First-principles data

We ran r2SCAN meta-GGA on the C interstitial in Pd3Ni8As4 (Fm-3m) and found that its binding energy for single-C insertion is -2.71 eV, its volume occupied by a single inserted C atom is 12.1 Å³ and its change in total magnetic moment of the cell on adding one C atom is 0.00 μB. When interstitial C in ScNi3As2 (C2/m) is calculated with r2SCAN meta-GGA, the binding energy for single-C insertion is -1.90 eV, the volume occupied by a single inserted C atom is 9.8 Å³ and the change in total magnetic moment of the cell on adding one C atom is 0.00 μB.